[PET-OMat-S (machine-learned potential)] Fe7Ga in I4/mmm, #139: E_f = -0.05 eV per atom
[PBEsol] CoFe4In2 in R-3m, #166, under uniaxial strain of +1.5% in the [0001] direction: calculated band-gap energy = 0.00 eV
[r2SCAN] Ca3LaRh4Sn8 in Cm, #8, under 2 GPa pressure: largest La–ligand distance in the first coordination shell = 3.537 Å, volumetric strain = -2.536 %
[GFN1-xTB (tight binding)] Ga2Al2NP3 in Cm, +1% biaxial strain in the (100) plane: strain energy = 1.937 meV per atom, mean in-plane stress σ∥ (positive = tensile) = 1.564 GPa
[PET-OMat-S (machine-learned potential)] MoGa2 in P6222, +0.75% biaxial strain in the (0001) plane: strain energy = 1.706 meV per atom, mean in-plane stress σ∥ (positive = tensile) = 2.003 GPa
[MS2] CF4 phase II, under 0.5 GPa pressure: calculated band-gap energy = 10.12 eV
[PBEsol] Ca6As3P in Cm: E_f = -1.14 eV per atom
[LDA] Cu6HfSb in P4/mmm, #123 (remark: doubtful: it includes the strain energy of another functional's geometry): E_f = 0.08 eV per atom
[LMBJ] montroydite (HgO) in Pnma, #62, (010)-plane biaxial strain: -2.4%, cell clamped out of plane: average electron effective mass = 1.60 m₀
[PBEsol] SrCuAs in I41md: density ρ = 5.751 g cm⁻³, nearest-neighbor distance averaged over all atoms = 2.692 Å, a = 4.239 Å, lattice parameter c = 14.53 Å, average Sr-site bond length (12 nearest neighbors) = 3.228 Å
[PET-OMat-S (machine-learned potential)] BaMoSe3 in Pm-3m: volume per atom = 26.0 Å3/atom
[HSE06] Pb2Cd2SnSe5 in P-1: calculated band-gap energy = 0.88 eV
[HSE06] Hf2ZrScNb4 in Cmm2, Cmm2 order with 0% unlike pairs: calculated band-gap energy = 0.00 eV
[PBEsol] Ga3InN3Sb in Cm, #8, (001)-plane biaxial strain: +2.4%, cell clamped out of plane: calculated band-gap energy = 0.00 eV
[DD-r2SCANH] As2Br2SeTe in Pm, #6: calculated Eg^dir = 1.456 eV
[HSE06] F8Mg2NiSr in P2/m, #10 (remark: doubtful: it includes the strain energy of another functional's geometry): E_f = -3.40 eV per atom
[PET-OMat-S (machine-learned potential)] Ti4GeN2 in Cmcm: volume per atom = 12.5 Å3/atom
[PBEsol] Cu2In2Pd3 in R-3m, #166: volume per atom = 15.5 Å3/atom
[HSE06] Cd4Mg3S6Se in R3m, #160: calculated Eg^dir = 2.155 eV
[PET-MAD-S 1.6 (machine-learned potential)] Fr8P3Pd4Sb in Imm2, #44: E_f = -0.45 eV per atom
[PBEsol] NiTa5 in Cmmm, #65: volume per atom = 16.5 Å3/atom
[r2SCAN] Br3Rb2Tl in Immm, #71: lowest Γ-point phonon frequency excluding acoustic modes (imaginary reported as negative) = 30.27 cm⁻¹
[SevenNet-0 (machine-learned potential)] F2HIn in P6_3/mmc, #194: volume per atom = 19.8 Å3/atom
[vdW-DF2] In2Al4As3Sb3 in P3m1: volume per atom = 31.0 Å3/atom